Calculated properties

formula; case; method; remark; result
gallium arsenide; F substituting for As, q = 0, F displaced into an interstitial–vacancy-like geometry, n_def = 1 × 10²⁰ cm⁻³; r²SCAN + T-matrix and Boltzmann transport; this method missed its lab check; "reduction in lattice thermal conductivity at 300 K 54 %; excess thermal resistivity at 300 K 27 m K/kW"
InGaZnO4 (amorphous); "Zn atom (neighbours O at 1.96, 1.97, 2.01 and 2.17 Å; nearest metal Ga at 2.99 Å; 2.08 Å from the defect) at an O vacancy (charge +1; the missing O was bonded to 1 In, 1 Ga and 2 Zn; nearest metals Ga at 1.8 Å, Zn at 2.1 Å, Zn at 2.1 Å, In at 2.7 Å and In at 3.2 Å)"; HSE06 on r²SCAN geometries; "not checked against measurements; a learned potential made the glass; the isotropic part lacks core polarization; this form is never the stable one in HSE06"; "a_iso(⁶⁷Zn) 74.2 MHz; principal value of A(⁶⁷Zn) with the smallest magnitude 69.4 MHz; intermediate-magnitude principal value of the ⁶⁷Zn hyperfine tensor 72.3 MHz; principal ⁶⁷Zn hyperfine coupling constant of largest magnitude 80.8 MHz"